Computed values

Calculations on the GaNi<sub>2</sub>Tm<sub>6</sub>(100) surface (space group Immm, orthorhombic) (Tm termination above Tm and Tm<sub>2</sub>Ni<sub>2</sub>Ga) with r2SCAN yield a γ<sub>surf</sub> of 1.29 J/m2.
Calculations on the (11-21) surface of YMgAg (space group P-62m) (ending in MgAg over Y) with r2SCAN yield a work function φ of 3.74 eV.
Calculations on Co at the Li position in Li<sub>4</sub>NbO<sub>12</sub>Ta<sub>3</sub> (space group R3, rhombohedral) (at (0, 0, 0.75), Wyckoff 3a) with r2SCAN with HSE06 band edges (remark: further charges may be stable) yield an emission linewidth at 300 K for electron capture by the +3 charge state of 0.57 eV.
With r2SCAN, we obtain for the AgO<sub>6</sub>Y<sub>3</sub>(1-10) surface (space group P-1, triclinic) (O termination above O and O, from the bulk band edges) an IP of 6.46 eV.
With r2SCAN with HSE06 band edges, we obtain for a Cu-on-In antisite defect in Cu<sub>2</sub>GaInS<sub>4</sub> (space group I-4, tetragonal) a N<sub>unpaired</sub> (q = 0) of 2, a N<sub>unpaired</sub> (q = -1) of 1 and a N<sub>unpaired</sub> (q = -2) of 0.00.
Calculations on the (11-20) surface of TeO3 (space group R-3c) (ending in 2 O over O, from the bulk band edges) with r2SCAN yield an IP of 10.36 eV.
With r2SCAN, we obtain for the O<sub>2</sub>Zn(100) surface (space group Pa-3, cubic) (O termination above Zn, from the bulk band edges) an EA of 2.74 eV.
Calculations on the (101) surface of Co4Pt (space group I4/m) (ending in Co over Co and Pt) with r2SCAN yield an average surface stress (f<sub>xx</sub> + f<sub>yy</sub>)/2 (positive in tension) of 0.7 N/m.